Simulation summary

At the MACE-MPA-0 (machine-learned potential) level, hexagonal Ga1 Mg1 Pt1 [P63/mmc, No. 194] shows a ΔE (vs. I4mm phase) of -73.00 meV atom⁻¹.